r2SCAN meta-GGA run on cubic SnCoIrMn (F-43m, No. 216) finished: density of states within about 0.2 eV of the Fermi energy = 0.301 states/eV per atom, mean Fermi speed = 6.161 10⁵ m/s, DOS spin polarization near EF = 49.43 %, G_Hill = 71.15 GPa, polycrystalline Young's modulus (Hill) = 188.9 GPa, elastic stiffness constant C11 = 233.4 GPa
DFT (PBEsol) run on orthorhombic Ag2Co5Ir (Amm2, No. 38), -0.5% uniaxial strain along [001] finished: density of states within about 0.2 eV of the Fermi energy = 1.164 states/eV per atom, DOS spin polarization near EF = -65.43 %, maximum local spin moment = 1.854 Bohr magnetons, total energy per atom referenced to zero strain = 0.099 meV/atom, uniaxial tensile stress (negative in compression) = -0.662 GPa
DFT-LDA run on 1T-NbSe2 (P-3m1, No. 164), -2.4% uniaxial strain along [1-100] finished: density of states within about 0.2 eV of the Fermi energy = 0.580 states/eV per atom, mean Fermi speed = 4.714 10⁵ m/s
WC run on Al4N3P (R3m) finished: density of states within about 0.2 eV of the Fermi energy = 0.125 states/eV per atom